DFT results

[r2SCAN+U] CrVMoO6 in P42nm: incompressibility = 247 GPa
[r2SCAN] Ti3Cu4 in I4/mmm: incompressibility = 149 GPa
[r2SCAN] Mg2Ti3VS8 in Cm: incompressibility = 82 GPa
[r2SCAN] CdAs2O6 (cadmium metaarsenate) in P-31m: incompressibility = 152 GPa
[r2SCAN] Ba2Pt6GaSi in R-3m: incompressibility = 117 GPa
[r2SCAN] Ga4SnS7 in Pmn21: incompressibility = 27 GPa
[r2SCAN] ZnNb6S8 in P-3: incompressibility = 94 GPa
[r2SCAN] V3Pd2Pt3 in Immm: incompressibility = 198 GPa
[r2SCAN] Pd4AuTe in Cmmm: incompressibility = 150 GPa
[r2SCAN+rVV10] La2SeS2 in P-3m1: incompressibility = 62 GPa
[r2SCAN] NbMnAs in P-62m: incompressibility = 150 GPa
[r2SCAN] Rh3Bi2S2 in R-3m: incompressibility = 105 GPa
[r2SCAN] ScTi4Rh5 in P4/mmm: incompressibility = 177 GPa
[r2SCAN+rVV10] C2H4LiO5P in P21/c: incompressibility = 30 GPa
[r2SCAN] ZrCoGa in P-62m: incompressibility = 144 GPa
[r2SCAN] A15 Mo3Sn in Pm-3n: incompressibility = 230 GPa